Computed values

Formula  Symmetry  Method  Density of states within about 0.2 eV of the Fermi energy [states/eV per atom]
TaCr7  I4/mmm  HSE03  0.470